Q: What does optB88-vdW on rev-vdW-DF2 geometries give for an ordered monolayer of the thiol C8H18S (R-SH → RS* + ½ H2, R = octyl) on (100) face of bare copper (surface density 5.26 molecules per nm², 2 in each cell) (remark: not checked against measurements; noisy by about 0.05 eV)?
A: The work function of the uncoated surface is 4.84 eV.